Calculated properties

Within r²SCAN+rVV10, CdCN2 [R-3m] is found to have a magnetic moment per atom of 0.00 μB per atom.
YAu2 [I4/mmm] was studied in r2SCAN, where its magnetic moment per atom equals 0.00 μB per atom.
Within r²SCAN+rVV10, GaSbSe3 [Pnma] is found to have a magnetic moment per atom of 0.00 μB per atom.
Ca2Al2O5 [Pmc2_1] (start: r²SCAN) was studied in G0W0 from r²SCAN, where its lowest direct Eg^QP (G0W0 from r2SCAN) equals 6.10 eV and its minimum direct gap minus fundamental gap from G0W0 on top of r2SCAN equals 0.00 eV.